r2SCAN predicts that molybdenum nickel boride (Mo2NiB2) (Immm) has a phonon-limited resistivity at 300 K of 24 μΩ cm. Experimentally, Mo2NiB2 (Immm) has a resistivity of 41.5 μΩ cm.
PBEsol predicts that Mo2PtRh (P4/mmm) has a phonon-limited resistivity at 300 K of 14 μΩ cm.
PBEsol gives YZr3N4 (Pm-3m) a phonon-limited resistivity at 300 K of 14 μΩ cm.
r2SCAN gives Ag3LaPt2 (P6/mmm) a phonon-limited resistivity at 300 K of 11 μΩ cm.
r2SCAN predicts that Al2Mg6N (Fm-3m) (at the lattice parameters of Mg6Ga2N) has a phonon-limited resistivity at 300 K of 12 μΩ cm.
PBEsol predicts that YPdAuAg (I-4m2) has a phonon-limited resistivity at 300 K of 10 μΩ cm.
PBEsol predicts that C3Nb4 (I4/mmm) has a phonon-limited resistivity at 300 K of 44 μΩ cm.
PBEsol gives H2PdZr2 (I4/mmm) a phonon-limited resistivity at 300 K of 34 μΩ cm.
PBEsol gives ZrCu3S4 (P-43m) (on the lattice of TiCu3S4) a phonon-limited resistivity at 300 K of 78 μΩ cm.
r2SCAN gives InNb6V (Pm-3) a phonon-limited resistivity at 300 K of 73 μΩ cm.
PBEsol gives AuLaScSi2 (I-4m2) a phonon-limited resistivity at 300 K of 62 μΩ cm.
PBEsol gives NiPtW2 (Pmm2) a phonon-limited resistivity at 300 K of 17 μΩ cm.
PBEsol predicts that CHfNZr (R3m) has a phonon-limited resistivity at 300 K of 11 μΩ cm.
r2SCAN predicts that Pd2RuSc3 (P4/mmm) has a phonon-limited resistivity at 300 K of 10 μΩ cm.
PBEsol gives MgScCuSn (F-43m) (on the lattice of MgScPdSn) a phonon-limited resistivity at 300 K of 30 μΩ cm.
PBEsol predicts that NiSi2Sr (R3m) has a phonon-limited resistivity at 300 K of 29 μΩ cm.